Simulation summary

crystal & symmetry & case & functional & remark & result & experimental value \\
\hline
Au₃Cu₃Sn₂ & Amm2, orthorhombic & - & DFT (r2SCAN) & - & density of states within about 0.2 eV of the Fermi level 0.245 states/eV per atom & - \\
PtHgIn & P3m1 & - & WC & - & density of states within about 0.2 eV of the Fermi level 0.389 states/eV per atom & - \\
Ba₂TiRuO₆ & P4/mmm, tetragonal & (100) plane strained biaxially by +1% & rSCAN & - & density of states within about 0.2 eV of the Fermi level 0.143 states/eV per atom; spin polarisation near the Fermi level -78.43 % & - \\
Ti₃MoCN & Imm2, orthorhombic & uniaxial ε_[010] = +3%, ε⊥ = 0 & DFT (PBEsol) & - & density of states within about 0.2 eV of the Fermi level 0.454 states/eV per atom; energy relative to the unstrained cell 12.37 meV/atom; uniaxial stress, positive in tension 10.45 GPa & - \\
Cr3Ge & Pm-3n & -1% uniaxial strain along [110] & DFT (PBE) & - & density of states within about 0.2 eV of the Fermi level 0.780 states/eV per atom; energy relative to the unstrained cell 1.253 meV/atom; uniaxial stress, positive in tension -3.334 GPa & - \\
Zr3Hf & Pm-3m & - & PBEsol+SOC & - & density of states within about 0.2 eV of the Fermi level 1.497 states/eV per atom; mean Fermi velocity 4.308 10⁵ m/s & - \\
ordered Sn₀.₅Ge₀.₅ & P6₃/mmc, hexagonal & - & DFT (LDA) & - & density of states within about 0.2 eV of the Fermi level 0.525 states/eV per atom; mean Fermi velocity 10.21 10⁵ m/s; shear modulus (Hill average) 18.94 GPa; Young's modulus (Hill average) 51.42 GPa; energy relative to the wurtzite structure 181.9 meV/atom; Poisson's ratio (Hill average) 0.357 & - \\
AlMoRuAu & F-43m, cubic & under 2 GPa & DFT (PBE) & - & density of states within about 0.2 eV of the Fermi level 0.814 states/eV per atom; mean Fermi velocity 2.270 10⁵ m/s & - \\
ordered CoPdSi₀.₅Ge₀.₅ & P-6m2, hexagonal & - & DFT (r2SCAN) & not the ground state & density of states within about 0.2 eV of the Fermi level 0.367 states/eV per atom; spin polarisation near the Fermi level -28.40 %; largest spin moment on one atom 1.582 μB & - \\
PtAu & P4/mmm, tetragonal & +1% biaxial (110) strain at constant perpendicular cell length & PBEsol+SOC & - & density of states within about 0.2 eV of the Fermi level 0.737 states/eV per atom; mean Fermi velocity 5.048 10⁵ m/s & - \\
ordered Zr₀.₅Ti₀.₅Si & Pmn2₁, orthorhombic & - & rSCAN & - & density of states within about 0.2 eV of the Fermi level 0.270 states/eV per atom & - \\
Sc₂V₂PtCu & P4/mmm, tetragonal & - & DFT (LDA) & - & density of states within about 0.2 eV of the Fermi level 0.949 states/eV per atom & - \\
TaNbC2 & P-6m2 & +0.8% biaxial strain in the (0001) plane & DFT (PBE) & - & density of states within about 0.2 eV of the Fermi level 0.439 states/eV per atom; mean Fermi velocity 6.161 10⁵ m/s; energy relative to the unstrained cell 2.874 meV/atom; mean in-plane stress, positive in tension 4.210 GPa & - \\
TaNi3Cu3Ga & Pmmm & -2.4% uniaxial strain along [100] & AM05 & - & density of states within about 0.2 eV of the Fermi level 1.042 states/eV per atom & - \\
MgFeClBr3 & - & sheet, +1% uniaxial strain in its plane, at right angles to a shortest lattice vector & DFT (PBEsol) & - & density of states within about 0.2 eV of the Fermi level 0.661 states/eV per atom; spin polarisation near the Fermi level -100 %; largest spin moment on one atom 3.457 μB; energy relative to the unstrained cell 0.356 meV/atom; uniaxial stress, positive in tension 0.351 N/m & - \\
TiSnS₄ & - & 2D sheet & DFT (LDA) & - & density of states within about 0.2 eV of the Fermi level 0.160 states/eV per atom & - \\
AuCuSn₂ & P-3m1, trigonal & - & TPSS & - & density of states within about 0.2 eV of the Fermi level 0.319 states/eV per atom; mean Fermi velocity 11.52 10⁵ m/s & - \\
TiWCo₄ & F-43m, cubic & - & PW91 & - & density of states within about 0.2 eV of the Fermi level 1.596 states/eV per atom; spin polarisation near the Fermi level -15.64 %; largest spin moment on one atom 0.408 μB & - \\
NbW & Cmmm, orthorhombic & +0.75% axial strain in the [010] direction & DFT (PBE) & - & density of states within about 0.2 eV of the Fermi level 0.661 states/eV per atom; mean Fermi velocity 7.145 10⁵ m/s; energy relative to the unstrained cell 0.456 meV/atom; uniaxial stress, positive in tension 1.123 GPa & - \\
Co₂CS & Pmn2₁, orthorhombic & (010) plane strained biaxially by -0.5% & DFT (PBE) & - & density of states within about 0.2 eV of the Fermi level 0.758 states/eV per atom; energy relative to the unstrained cell 0.623 meV/atom; mean in-plane stress, positive in tension -1.668 GPa & - \\
FeCoPtNi & Pmmm, orthorhombic & under 4.5 GPa & DFT (PBE) & - & density of states within about 0.2 eV of the Fermi level 0.667 states/eV per atom; spin polarisation near the Fermi level -49.71 %; largest spin moment on one atom 2.864 μB & - \\
ScTaSe₂Te₂ & P3m1, trigonal & -1% axial strain in the [11-20] direction & rev-vdW-DF2 & doubtful: the k-mesh, or the interpolation on it, may be too coarse & density of states within about 0.2 eV of the Fermi level 0.643 states/eV per atom & - \\
TiNiSi4 & R-3m & -1% uniaxial strain along [11-20] & DFT (LDA) & - & density of states within about 0.2 eV of the Fermi level 0.335 states/eV per atom; energy relative to the unstrained cell 0.697 meV/atom; uniaxial stress, positive in tension -1.601 GPa & - \\
Ir5PdGe2Si & Amm2 & - & DFT (PBEsol) & - & density of states within about 0.2 eV of the Fermi level 0.924 states/eV per atom & - \\
nickel & I4/mmm, tetragonal & - & AM05 & - & density of states within about 0.2 eV of the Fermi level 1.478 states/eV per atom; mean Fermi velocity 3.050 10⁵ m/s; spin polarisation near the Fermi level -68.13 %; largest spin moment on one atom 0.590 μB & Ni (fcc, Fm-3m): ordered moment = 0.6 μB (for Ni, 0 K, neutron diffraction) \\
Mn₂FeCo & Pmmm, orthorhombic & - & DFT (r2SCAN) & - & density of states within about 0.2 eV of the Fermi level 0.494 states/eV per atom; mean Fermi velocity 2.891 10⁵ m/s; spin polarisation near the Fermi level 62.63 %; largest spin moment on one atom 2.829 μB & - \\
ZrTiPdSi₃ & Amm2, orthorhombic & keeping the ZrTiNiSi₃ lattice & DFT (PBEsol) & - & density of states within about 0.2 eV of the Fermi level 0.692 states/eV per atom & - \\
ordered Sr₀.₅Ba₀.₅RuO₃ & Fm-3m, cubic & (001) plane strained biaxially by -4.5% & DFT (PBEsol) & - & density of states within about 0.2 eV of the Fermi level 0.715 states/eV per atom; largest spin moment on one atom 0.000 μB & - \\
LaZn₂ & P6/mmm, hexagonal & - & PBE+D3(BJ) & - & density of states within about 0.2 eV of the Fermi level 0.829 states/eV per atom; mean Fermi velocity 4.013 10⁵ m/s & - \\
gallium antimonide & P4/mmm, tetragonal & - & DFT (r2SCAN) & - & density of states within about 0.2 eV of the Fermi level 0.431 states/eV per atom; mean Fermi velocity 11.54 10⁵ m/s & - \\
InGa₂Bi₃ & P3m1, trigonal & under 1.5 GPa & LAK & - & density of states within about 0.2 eV of the Fermi level 0.065 states/eV per atom & - \\
MoSiC₂ & P-4m2, tetragonal & - & DFT (r2SCAN) & - & density of states within about 0.2 eV of the Fermi level 0.677 states/eV per atom; mean Fermi velocity 3.807 10⁵ m/s & - \\